Computed values

## NiRuP6 [C2/m]
r2SCAN results
sunlight absorbed by an opaque piece: 55 %
daylight through a 10 nm film: 24 %
width of hyperbolic range: 0.00 eV
mean interband ε2 from 800 to 2500 nm: 6.6

## LiEuH3 [Pm-3m]
r2SCAN results
sunlight absorbed by an opaque piece: 82 %
daylight through a 10 nm film: 74 %
mean interband ε2 from 800 to 2500 nm: 4.4

## NaCeAu₂P₂ [P3̄m1, no. 164]
r2SCAN results
sunlight absorbed by an opaque piece: 59 %
daylight through a 10 nm film: 28 %
width of hyperbolic range: 0.00 eV
mean interband ε2 from 800 to 2500 nm: 8.2

## copper indium disulfide [R3m, no. 160]
r2SCAN results
sunlight absorbed by an opaque piece: 75 %
daylight through a 10 nm film: 64 %
width of hyperbolic range: 0.00 eV
mean interband ε2 from 800 to 2500 nm: 2.6

## BaPd₃O₄ [Pm3̄n, no. 223]
r2SCAN results
sunlight absorbed by an opaque piece: 59 %
daylight through a 10 nm film: 46 %
mean interband ε2 from 800 to 2500 nm: 15

## NaYPd₆O₈ [Pm3̄, no. 200]
r2SCAN results
sunlight absorbed by an opaque piece: 62 %
daylight through a 10 nm film: 47 %
mean interband ε2 from 800 to 2500 nm: 9.9

## NaAgCl₅ [C2/c, no. 15]
r2SCAN+rVV10 results
sunlight absorbed by an opaque piece: 78 %
daylight through a 10 nm film: 78 %
width of hyperbolic range: 0.95 eV
mean interband ε2 from 800 to 2500 nm: 0.50

## strontium iron arsenide [I4/mmm, no. 139]
r2SCAN results
sunlight absorbed by an opaque piece: 55 %
daylight through a 10 nm film: 28 %
mean interband ε2 from 800 to 2500 nm: 9.7

## Y₂Sc₂C₃ [C2/m, no. 12]
r2SCAN results
sunlight absorbed by an opaque piece: 61 %
daylight through a 10 nm film: 40 %
width of hyperbolic range: 0.00 eV
mean interband ε2 from 800 to 2500 nm: 11

## SrPb₂As₂ [R3̄m, no. 166]
r2SCAN+rVV10 results
sunlight absorbed by an opaque piece: 57 %
daylight through a 10 nm film: 27 %
width of hyperbolic range: 0.00 eV
mean interband ε2 from 800 to 2500 nm: 3.2

## La₂CS [R3̄m, no. 166]
r2SCAN results
sunlight absorbed by an opaque piece: 71 %
daylight through a 10 nm film: 61 %
width of hyperbolic range: 0.00 eV
mean interband ε2 from 800 to 2500 nm: 8.0

## La₅BiSb₄ [Immm, no. 71]
r2SCAN+rVV10 results
sunlight absorbed by an opaque piece: 61 %
daylight through a 10 nm film: 38 %
width of hyperbolic range: 0.00 eV
mean interband ε2 from 800 to 2500 nm: 11